Simulation summary

cubic BAs (space group F-43m), Bi on B's site, net spin 1 μB at charge +1 and 0 μB at charge 0 by DFT-r2SCAN => mass-weighted displacement ΔQ between the charge states (+1/0) 3.38 amu^½ Å, largest displacement of an atom between the charge states (+1/0) 0.25 Å
gas-phase oxidative addition Ru(tmm)(CO)2 + Cl2 → Ru(tmm)Cl2(CO)2, tmm: trimethylenemethane by PBE0-D3(BJ)//ωB97X-D3(BJ) (remark: the same calculation in ωB97M-V missed its lab check on transition metals' reaction enthalpies; a species has a lower, rearranged form) => reaction enthalpy at 298 K -175.8 kJ/mol
Al₃O₃N with an amorphous structure, reaction Al-N + NH3 → Al-NH2 + H-N of one molecule with one Al-N bond, at one bond of length 2.04 Å chosen for a low saddle-point energy, nearest neighbours 1 O and 3 N for the attacked Al and 4 Al for the leaving N (at 107°, 110° and 112° relative to the bond) by r2SCAN+rVV10 (remark: this method missed its lab check on reaction energies; a learned potential made the glass; other bonds change too; the search is unsure in glasses with a metal) => reaction energy (from the free gas and the empty glass, negative if favourable) 0.09 eV
amorphous InGaZnO₄ bearing 6.9 OH groups per square nanometer, surface Zn atom (bonded to 4 O; 2.6 Å below the adsorbate-free surface's top heavy atom) beside the adsorbed product of the step O-GaEt2* + H2O → O-GaEt(OH)* + C2H6 (earlier: GaEt3 binds at O-H and loses Et as C2H6), coverage = 0.86/nm2 by HSE06 ΔSCF on r2SCAN+rVV10 geometries (remark: its lab check passed, but had no case like this; one small patch, and a learned potential made the glass; the surface is metastable, as it has a lower form; its calibration, in a metal, may not carry over; the product may have lower forms) => core-level Zn 2p3/2 binding energy (from the vacuum level of the adsorbate-free surface, calibrated to one measured line) 1026.33 eV